Computed values

Within r²SCAN+rVV10, a bilayer of SnSSe (Se-Sn-S from the bottom) on SnS2 sliding from AbC AbC to AbC BcA stacking (sites lettered from the bottom, anions in capitals, strained to a common lattice) (remark: not checked against measurements) is found to have an AbC AbC-stacked interlayer binding energy of 15.77 meV/Å^2, a sliding barrier out of AbC AbC stacking of 19.93 meV per unit cell, a ΔE_b/A for sliding out of AbC AbC stacking of 1.686 meV/Å^2, an E_b for sliding from AbC BcA stacking of 10.24 meV per unit cell and a theoretical interlayer shear strength, sliding out of AbC AbC stacking of 361 MPa.
a single sheet of AlS in the GaSe structure type on a polar single sheet of Ga₂S₃ in the α-In₂Se₃ structure type (1×1 to 1×1 matching with the polar layer strained, dipole pointing at GaSe-type AlS on the fourfold side) was studied in rev-vdW-DF2 (remark: not checked against measurements; this method probably binds layers somewhat too strongly), where its interlayer binding energy E_b equals 16.57 meV/Å^2.
a GaS monolayer on a polar α-In₂Se₃ monolayer (2×2/√3×√3 stacking, 30° rotation, mismatch taken up by the polar layer, its sixfold-coordinated side facing GaS and its dipole pointing away) was studied in rev-vdW-DF2 (remark: not checked against measurements; sensitive to the choice of valence shells), where its interlayer binding energy E_b equals 12.82 meV/Å^2 and its d_int (distance between the layers' facing atomic planes) equals 3.340 Å.
monolayer WS₂ sandwiched between two MoS₂ monolayers with the bottom-to-top stacking sequence AbA CaC AcA (stacking sequence read from the bottom up, capital letters denote anions, lattice-matched by strain) was studied in rev-vdW-DF2 (remark: not checked against measurements; this method probably binds layers somewhat too strongly), where its areal binding energy per interlayer interface equals 22.61 meV/Å^2.